Computed values

NiSn₆Bi (space group C2/m, no. 12), (110) slab, 3.4 Å film
functional: DFT-r2SCAN
N(E) within ~0.2 eV of E_F: 0.555 states/eV per atom

W5Ir4Ni (space group P4/mmm), (110) surface, 7.7 Å film
functional: DFT-r2SCAN
N(E) within ~0.2 eV of E_F: 0.790 states/eV per atom

Ni₅Cu (space group P4/mmm, no. 123), (110) slab, 3.5 Å film
functional: DFT-r2SCAN
N(E) within ~0.2 eV of E_F: 1.181 states/eV per atom
highest spin moment of any atom: 0.855 μB

neptunium (space group P4/nmm, no. 129), (100) slab, 11.4 Å film
functional: r²SCAN+SOC
N(E) within ~0.2 eV of E_F: 2.657 states/eV per atom

TiTaWRu (space group P4mm), (110) surface, 17.7 Å film
functional: DFT-PBEsol
N(E) within ~0.2 eV of E_F: 0.784 states/eV per atom

Ir₃Zn₇ (space group C2/m, no. 12)
functional: DFT-r2SCAN
N(E) within ~0.2 eV of E_F: 0.267 states/eV per atom

ScGeO (space group P4/nmm, no. 129), (100) slab, 3.7 Å film
functional: WC
remark: doubtful
N(E) within ~0.2 eV of E_F: 0.489 states/eV per atom

Ru₂Ir₂Co (space group R3m, no. 160), (112̄0) slab, 9.3 Å film
functional: DFT-r2SCAN
N(E) within ~0.2 eV of E_F: 1.083 states/eV per atom
spin polarization P close to the Fermi level: -2.72 %
highest spin moment of any atom: 2.101 μB

ScHf₄N₄ (space group I4/m, no. 87), (001) slab, 9.0 Å film
functional: r²SCAN+D3(BJ)-ATM+SOC
N(E) within ~0.2 eV of E_F: 0.405 states/eV per atom

MgSnP (space group P4/nmm), (100) surface, 8.8 Å film
functional: DFT-HSE06
remark: doubtful
N(E) within ~0.2 eV of E_F: 0.284 states/eV per atom

TiTa4Mn5 (space group P4/mmm), (110) surface, 6.4 Å film
functional: DFT-PBEsol
N(E) within ~0.2 eV of E_F: 1.071 states/eV per atom
spin polarization P close to the Fermi level: -35.78 %
highest spin moment of any atom: 1.781 μB

La2Co2Ge2N (space group C2/m), (010) surface, 3.9 Å film
functional: DFT-r2SCAN
N(E) within ~0.2 eV of E_F: 0.684 states/eV per atom

Fe₂ZnAl (space group I4̄m2, no. 119), (100) slab, 3.6 Å film
functional: DFT-r2SCAN
N(E) within ~0.2 eV of E_F: 0.603 states/eV per atom
highest spin moment of any atom: 2.705 μB

Zr₄TaN₄ (space group I4/m, no. 87), (001) slab, 9.2 Å film
functional: rev-vdW-DF2
N(E) within ~0.2 eV of E_F: 0.372 states/eV per atom

CaAuBi₂ (space group I4/mmm, no. 139), (100) slab, 4.7 Å film
functional: DFT-HSE06
N(E) within ~0.2 eV of E_F: 0.311 states/eV per atom

IrPt₈ (space group I4/mmm, no. 139), (110) slab, 17.6 Å film
functional: DFT-HSE06
N(E) within ~0.2 eV of E_F: 1.225 states/eV per atom

NbZnGa (space group P4/nmm, no. 129), (100) slab, 9.2 Å film
functional: r²SCAN+SOC
N(E) within ~0.2 eV of E_F: 0.541 states/eV per atom

Sr₄Mg₃Zn₂ (space group C2/m, no. 12), (110) slab, 17.0 Å film
functional: SG4
N(E) within ~0.2 eV of E_F: 0.902 states/eV per atom

Sc4GaC2Bi (space group P-6m2)
functional: DFT-PBEsol
N(E) within ~0.2 eV of E_F: 0.394 states/eV per atom
G_H: 58.08 GPa
Young's modulus E in the Hill approximation: 144.9 GPa
elastic tensor component C11: 192.0 GPa
elastic tensor component C12: 66.83 GPa
elastic tensor component C13: 44.80 GPa

CoNi₂Se₄ (space group C2/m, no. 12), (001) slab, 5.3 Å film
functional: r²SCAN+SOC
N(E) within ~0.2 eV of E_F: 0.747 states/eV per atom

Sc₅RhPd₄ (space group P4/mmm, no. 123)
functional: DFT-r2SCAN
remark: doubtful: the k-mesh, or the interpolation on it, may be too coarse
N(E) within ~0.2 eV of E_F: 0.569 states/eV per atom

PdNiSn, (010) slab, about 9 Å thick (on the ordered crystal's own axes), with Au for the outermost Pd
functional: DFT-PBEsol
N(E) within ~0.2 eV of E_F: 0.470 states/eV per atom

CaMg₅La₄ (space group P4/mmm, no. 123)
functional: HSE03
N(E) within ~0.2 eV of E_F: 0.850 states/eV per atom

Zr₂CoSi₂ (space group C2/m, no. 12), (010) slab, 7.7 Å film
functional: vdW-DF3-opt2
N(E) within ~0.2 eV of E_F: 0.974 states/eV per atom

Pd5SnSe2 (space group I4/mmm), sheet, 2 layers
functional: rev-vdW-DF2
N(E) within ~0.2 eV of E_F: 0.462 states/eV per atom

FeCo₃Ni₃ (space group R3m, no. 160), (112̄0) slab, 3.7 Å film
functional: DFT-PBEsol
N(E) within ~0.2 eV of E_F: 1.470 states/eV per atom
spin polarization P close to the Fermi level: -74.13 %
highest spin moment of any atom: 2.894 μB

LaYCu₂Si₂ (space group P3̄m1, no. 164)
functional: DFT-r2SCAN
N(E) within ~0.2 eV of E_F: 0.329 states/eV per atom

α-UB₂C
functional: r²SCAN+D4
N(E) within ~0.2 eV of E_F: 1.062 states/eV per atom

Sc₂TiMnSi₂ (space group P4̄m2, no. 115), (001) slab, 14.1 Å film
functional: DFT (LDA)
N(E) within ~0.2 eV of E_F: 0.876 states/eV per atom
spin polarization P close to the Fermi level: -2.19 %
highest spin moment of any atom: 2.051 μB

Au2Al, (110) film, about 10 Å thick, with Cu for the outermost Au
functional: DFT-PBEsol
N(E) within ~0.2 eV of E_F: 0.270 states/eV per atom

Cu3Zn (space group P63/mmc), (0001) surface, 8.4 Å film
functional: BEEF-vdW
N(E) within ~0.2 eV of E_F: 0.443 states/eV per atom

Au3GeSb (space group P-1), (100) surface, 8.5 Å film
functional: MS-PBEl
N(E) within ~0.2 eV of E_F: 0.345 states/eV per atom